formula	system	theory	remark	log10 of the complex formation constant at 25 °C	standard free energy of reaction (ΔG°_r, 25 °C) [kJ/mol]
aqueous complex formation ([Ba(H2O)9]^2+ + C2O4^2- = [Ba(C2O4)(H2O)8] + H2O)	ligand, in any protonation state: oxalate	ωB97M-V/SMD//B3LYP-D4 with 12 explicit outer waters	this method missed its lab check; the method's mean absolute error on like measurements is 1.8 log units	1.7	-9.8